Computed values

* Cu6GaSi (Pmm2): r²SCAN formation energy -0.09 eV per atom